monoclinic As2Se3, strontium on the arsenic site, 4e Wyckoff site, 3 Se neighbours, mean distance 2.42 Å by r2SCAN+rVV10 with HSE06 band edges (remark: a charge may not be stable; a further charge may be stable; this method missed its lab check) -> highest thermodynamically stable charge state 3 e
ordered In0.25Al0.75P (P-43m), cobalt on the indium site, alloy with an ordered atomic arrangement by HSE06 (remark: a charge may not be stable; this method missed its lab check) -> highest thermodynamically stable charge state 1 e
MgZn3Se4 (P-43m), Rh on Mg's site, an ordered alloy by r2SCAN with HSE06 band edges (remark: a charge may not be stable) -> highest thermodynamically stable charge state 2 e
cubic Sc2O3 (Ia-3), K on Sc's site, on the 8a site with 6 O neighbours at a mean 2.12 Å by DD-RSH-CAM -> highest thermodynamically stable charge state 2 e, minimum stable charge q_min -2 e
ordered Ga0.75Al0.25P (P-43m), interstitial chlorine atom, alloy with an ordered atomic arrangement by r2SCAN with HSE06 band edges (remark: a lower state may be missing) -> highest thermodynamically stable charge state 1 e, minimum stable charge q_min -1 e
MgZn7Se8 (F-43m), Y on Zn's site, an ordered alloy, on the 4b site with 4 Se neighbours at a mean 2.47 Å by r2SCAN with HSE06 band edges (remark: this method missed its lab check) -> highest thermodynamically stable charge state 1 e, minimum stable charge q_min 0.00 e
ordered Ga0.5Al0.5Sb (P-4m2), arsenic on the gallium site, alloy with an ordered atomic arrangement by r2SCAN+rVV10 with HSE06 band edges (remark: a charge may not be stable) -> highest thermodynamically stable charge state 2 e
rhombohedral Bi2Te3, beryllium on the bismuth site by HSE06 (remark: this method missed its lab check) -> highest thermodynamically stable charge state 0.00 e, minimum stable charge q_min -1 e
Al2SbAs (P-4m2), Bi on Al's site, an ordered alloy by r2SCAN+rVV10 with HSE06 band edges (remark: a further charge may be stable; a charge may not be stable) -> highest thermodynamically stable charge state 2 e
ordered AlSb0.75As0.25 (P-43m), interstitial chromium atom, alloy with an ordered atomic arrangement by r2SCAN+rVV10 with HSE06 band edges (remark: a lower state may be missing; a charge may not be stable; a further charge may be stable) -> highest thermodynamically stable charge state 2 e
ferroelectric TaLiO3, niobium on the lithium site by r2SCAN with HSE06 band edges -> highest thermodynamically stable charge state 4 e, minimum stable charge q_min -2 e
cubic TiSrO3 (Pm-3m), barium on the titanium site by r2SCAN with HSE06 band edges (remark: a further charge may be stable) -> highest thermodynamically stable charge state 0.00 e, minimum stable charge q_min -2 e
wurtzite BeO (P63mc), Sr on Be's site by DD-RSH-CAM -> highest thermodynamically stable charge state 2 e, minimum stable charge q_min -2 e
zircon-type HfSiO4, nitrogen on the oxygen site by HSE06 (remark: a further charge may be stable; the carriers may be the host's own; a charge may not be stable; not checked against measurements) -> highest thermodynamically stable charge state 5 e
GaAl3P4 (P-43m), K on Al's site, an ordered alloy by DD-RSH-CAM (remark: a charge may not be stable) -> highest thermodynamically stable charge state 3 e
MgZnO2 (Pmc21), P on O's site, an ordered alloy, on the 2a site with 2 Mg + 2 Zn neighbours at a mean 1.98 Å by HSE06 (remark: a charge may not be stable; not checked against measurements) -> highest thermodynamically stable charge state 7 e